First-principles data

crystal & symmetry & system & functional & remark & result \\
\hline
Ag1 Na1 O2 Xe1 & P$\bar{1}$, triclinic & - & r²SCAN & - & crystal density 4.11 g/cm^3; energy above the convex hull of competing phases 58 meV/atom; atomisation energy per atom 2.53 eV/atom \\
alpha-PbO2-type ZnF$_{2}$ & - & (010) facet & r²SCAN+rVV10 & - & surface formation energy 0.79 J m⁻² \\
TiMo2Fe2Ru4Zn2Sb & I4/mmm & - & r²SCAN & - & B$_{0}$ 207 GPa \\
half-Heusler NbFeSb & - & - & r²SCAN & - & E$_{f}$ -0.26 eV/atom \\
Na4AlNH4 & P3m1 & - & r²SCAN+rVV10 & - & E$_{f}$ -0.55 eV/atom \\
Fe3 Ga1 Ir4 & P4$_{2}$/mmc, tetragonal & - & r²SCAN & - & crystal density 15.46 g/cm^3; energy above the convex hull of competing phases 3 meV/atom; atomisation energy per atom 5.94 eV/atom; N(E$_{F}$) 0.27 per eV per atom \\
Mg1 O1 Ta1 & P2$_{1}$/m, monoclinic & - & r²SCAN & - & magnetic moment per atom 0.00 μ_B/atom \\
ScIrTe & F-43m & - & r²SCAN & - & calculated bandgap energy 0.00 eV \\
Co1 Pt1 Rh1 & I4mm, tetragonal & - & r²SCAN & - & volume per atom 13.6 Å3/atom \\
O24 Ru4 Sr8 Te1 W1 & P2/m, monoclinic & (001) facet & r²SCAN & - & VBM depth below vacuum 4.09 eV \\
Be1 K6 Si8 & Pa$\bar{3}$, cubic & - & r²SCAN & - & crystal density 1.61 g/cm^3; energy above the convex hull of competing phases 58 meV/atom; atomisation energy per atom 3.14 eV/atom \\
Bi1 Co1 O6 Y1 & P$\bar{1}$, triclinic & - & r²SCAN+U+rVV10 & - & calculated bandgap energy 1.06 eV \\
Ge1 Mn1 Ti6 & Pmna, orthorhombic & - & r²SCAN & - & volume per atom 16.2 Å3/atom \\
Hf2 O6 Sc1 & P$\bar{6}$2m, hexagonal & - & GGA-PBEsol & - & E$_{f}$ -3.15 eV/atom \\
Al2 Hf1 Se5 & C2/m, monoclinic & - & r²SCAN+rVV10 & - & magnetic moment per atom 0.00 μ_B/atom \\
LiNbMnAl & F-43m & double counting: fixed, bands: r2scan, kelvin: 600 & r²SCAN+DMFT at 600 K with a fixed double counting, paramagnetic & - & band gap of the paramagnetic state from DMFT 0.0 eV; largest PM-state long-lived site magnetic moment along one axis calculated with DMFT 0.70 μ_B; largest equal-time local moment ⟨m_z²⟩^(1/2) from dynamical mean-field theory (DMFT) 2.00 μ_B \\
Be1 Cu2 O4 & I4$_{1}$/amd, tetragonal & - & r²SCAN & - & volume per atom 9.5 Å3/atom \\
Cd1 Sb2 Sn1 & P2$_{1}$/c, monoclinic & (001) facet & r²SCAN+rVV10 & - & workfunction 4.52 eV \\
MnRh3Sb4 & C2/c & - & r²SCAN+rVV10 & - & magnetic moment per atom 0.44 μ_B/atom \\
In2Ta2O5 & Cmcm & - & r²SCAN & - & crystal density 6.82 g/cm^3; energy above the convex hull of competing phases 120 meV/atom; atomisation energy per atom 6.16 eV/atom; N(E$_{F}$) 0.13 per eV per atom \\
Mg1 Te5 Zn4 & R3m, rhombohedral & - & HSE06+D3 & - & E$_{f}$ -0.60 eV/atom \\
Al2SiO5 & Pnnm & - & diffusion Monte Carlo on cohesion (with LDA's fixed nodes, against r²SCAN) & - & ΔE$_{coh}$ (DMC − DFT) 0.02 eV/atom \\
Ca1 Mo1 Sr1 Te4 & Pbam, orthorhombic & - & r²SCAN & - & magnetic moment per atom 0.31 μ_B/atom \\
Ga2 O5 Ru1 & R$\bar{3}$m, rhombohedral & - & r²SCAN & the magnetic order is undecided & site magnetic moment (max.) 1.11 μ_B; J$_{s}$ 0.00 T; absolute value of the spin polarization at E$_{F}$ 0.00 % \\
Ga1 In1 Ni2 O5 & P6$_{3}$/mmc, hexagonal & - & r²SCAN+U & - & site magnetic moment (max.) 1.65 μ_B; J$_{s}$ 0.00 T; E(lowest non-FM order) − E(FM) -11 meV per magnetic atom \\
O3 Tc1 & Pnma, orthorhombic & - & r²SCAN & the magnetic order is undecided & site magnetic moment (max.) 0.19 μ_B; J$_{s}$ 0.00 T; E(lowest non-FM order) − E(FM) -2 meV per magnetic atom \\
LiAgBeSiS4 & I-4 & - & r²SCANh & - & volume per atom 18.4 Å3/atom \\
Br1 Fe1 O1 & Pca2$_{1}$, orthorhombic & - & r²SCAN+U & - & volume per atom 22.9 Å3/atom \\
Bi1 Fr2 H1 & I4mm, tetragonal & - & r²SCAN+rVV10 & - & shear modulus 3 GPa; E 7 GPa \\
LiBa3RuNb4O15 & Pmc21 & (011) surface & r²SCAN & - & surface formation energy 1.04 J m⁻² \\
Cu4 Fe1 In8 Mn3 O20 & Pmm2, orthorhombic & - & r²SCAN+U & - & B$_{0}$ 164 GPa \\
Sc4Si & P-1 & - & r²SCAN & - & E$_{f}$ -0.34 eV/atom \\